Simulation summary

With hybrid DFT (HSE06), we obtain for Se_{O} in ferroelectric orthorhombic ZrO₂ (at the 4a Wyckoff position with 3 Zr + 1 O neighbours, average distance 2.23 Å) (remark: this charge state isn't settled) a minimum Se–Zr interatomic distance in charge state -2 of 2.49 Å, an off-center displacement of Se (charge state -2) of 0.45 Å, a minimum Se–Zr interatomic distance in charge state -3 of 2.48 Å, an off-center displacement of Se (charge state -3) of 0.41 Å, a minimum Se–Zr interatomic distance in charge state -4 of 2.50 Å and an off-center displacement of Se (charge state -4) of 0.46 Å.